Calculated properties

Compound, Symmetry, Method, Result
LuWO₄, "P2/c, no. 13", HSE06, calculated bandgap 1.57 eV
SrPt₂In₅, "Immm, no. 71", r2SCAN, net magnetic moment μ 0.00 Bohr magnetons per atom